First-principles data

formula, space group, method, remark, formation energy [eV/atom]
monoclinic SiSTe, P21/c, r²SCAN+rVV10, doubtful: it includes the strain energy of another functional's geometry, -0.4
monoclinic TaNb2Mo2W, C2/m, PET-MAD-S 1.6 (machine-learned potential), -, -0.1
InAl2GaBP5, Cm, PET-OMat-S (machine-learned potential), -, -0.3
Nb4AgSnC2, P-6m2, DFT-PBEsol, -, -0.4